Simulation summary

At the r2SCAN level, tetragonal Ca2TaPt4Ge3 in No. 115 shows a computed band gap of 0.00 eV.